DFT (PBEsol) run on interstitial O at the Σ5 (310)[001] symmetric tilt grain boundary in diamond-cubic Si, charge state 0, one solute atom per 0.94 nm² (remark: not checked against measurements) finished: impurity segregation energy at the preferred site with respect to an interstitial position in bulk Si (negative = exothermic) = -0.49 eV